Simulation summary

## Pd₃Bi₂S₂ (palladium bismuth sulfide) in No. 12, (001) slab
PET-MAD, on structures that it relaxed and DFT didn't results
remark: on (001), C next to Pd, O to Bi
MLIP activation barrier E_a for CO₂ dissociation from the gas phase at MLIP-optimized geometries: 2.53 eV
CO₂ dissociation barrier from the adsorbed state, with energies and relaxed structures from a machine-learned interatomic potential: 2.77 eV
transition-state energy E_TS for dissociative adsorption of CO₂ (ML force field for both relaxation and energies): 2.53 eV
co-adsorption energy of neighbouring CO₂ fragments from a machine-learning interatomic potential at its own optimised geometries: 1.90 eV